Simulation summary

r2SCAN run on Li1 O4 P1 Zn1 in No. 82, Ge substitutional on P, 1/5 substitution finished: substitution energy = 5.78 eV
rev-vdW-DF2 run on intermetallic LaPdIn4 in No. 11, Cd substitutional on In (6-fold site), 1/16 substitution (remark: doubtful: it includes the strain energy of another functional's geometry) finished: substitution energy = 0.00 eV
PBEsol run on LaRh6Si3Sb in P-6m2, Pb substituting for Si, 1 in 9 finished: substitution energy = 2.23 eV
r2SCAN run on zirconium carbide (Zr2C) in No. 12, F substitutional on C, 1/12 substitution finished: substitution energy = -1.21 eV
HSE06 run on intermetallic La2Pd4InAl in No. 164, Sn substitutional on In, 1/4 substitution (remark: doubtful: it includes the strain energy of another functional's geometry) finished: substitution energy = -0.23 eV
r2SCAN run on calcium nickel antimonide (Ca6NiSb2) in No. 189, Pb substitutional on Sb, 1/12 substitution finished: substitution energy = 1.35 eV
r2SCAN+rVV10 run on strontium tin oxide (Sr2SnO4) in No. 138, W substitutional on Sn, 1/4 substitution finished: substitution energy = 0.35 eV
MS0 run on MgZn2O3 in Amm2, Al substituting for Zn (site 3 of 4), 1 in 8 (remark: doubtful: it includes the strain energy of another functional's geometry) finished: substitution energy = -2.37 eV
r2SCAN run on calcium rhodium silicide (CaRh2Si2) in No. 139, Ge substitutional on Si, 1/10 substitution finished: substitution energy = 0.43 eV
TM run on cadmium mercury telluride (CdHg5Te6) in No. 1, Au substitutional on Hg (site 3 of 5), 1/10 substitution (remark: doubtful: it includes the strain energy of another functional's geometry) finished: substitution energy = 0.77 eV
PBEsol run on alpha-PbO2-type GeO2, Se substitutional on O, 1/16 substitution finished: substitution energy = 6.34 eV
LDA run on zirconium lead selenide (Zr5Pb3Se) in No. 193, P substitutional on Se, 1/4 substitution (remark: doubtful: it includes the strain energy of another functional's geometry) finished: substitution energy = -0.41 eV
SG4 run on purple plague (AuAl2), Mg substitutional on Al, 1/32 substitution (remark: doubtful) finished: substitution energy = 0.10 eV
r2SCAN run on magnesium vanadium oxide (MgVO3) in No. 63, Sc substitutional on vanadium, 1/8 substitution (remark: doubtful: the cell's symmetry or starting geometry may have kept it from a lower structure) finished: substitution energy = -1.01 eV
HSE06 run on tin germanide (Sn2Ge3) in No. 8, As substitutional on Sn (site 1 of 4), 1/12 substitution finished: substitution energy = 0.59 eV
r2SCAN+rVV10 run on TiTaW in P3m1, Mn substituting for Ta, 1 in 9 (remark: doubtful: it includes the strain energy of another functional's geometry) finished: substitution energy = 0.41 eV
OFR2 run on La3AlO in Pm-3m, S substituting for O, 1 in 8 (remark: doubtful: it includes the strain energy of another functional's geometry) finished: substitution energy = 3.31 eV
r2SCAN run on intermetallic Ba2Ga3Sn in No. 25, Sb substitutional on Sn, 1/4 substitution finished: substitution energy = -0.37 eV
PBEsol run on B4PAs2Sb in Cm, Te substituting for As (site 1 of 2), 1 in 12 finished: substitution energy = 2.24 eV
MACE-MPA-0 (machine-learned potential) run on YFeGe in I4/mmm, Pb substituting for Ge, 1 in 10 finished: substitution energy = 1.59 eV
MS-PBEl run on Al1 As5 Ga6 Sb2 in No. 1, Te substitutional on Sb (next to 3 Al and 1 Ga), 1/6 substitution (remark: doubtful: it includes the strain energy of another functional's geometry) finished: substitution energy = -0.06 eV
r2SCAN run on hafnium tungsten silicide (HfWSi) in No. 62, Zn substitutional on W, 1/8 substitution finished: substitution energy = 1.05 eV
LDA run on Cd5 Mg1 Se1 Te5 in No. 6, Br substitutional on Se, 1/4 substitution (remark: doubtful: it includes the strain energy of another functional's geometry) finished: substitution energy = 0.47 eV
LDA run on intermetallic MgHfCu4 in No. 216, Pd substitutional on Cu, 1/16 substitution (remark: doubtful: it includes the strain energy of another functional's geometry) finished: substitution energy = -0.75 eV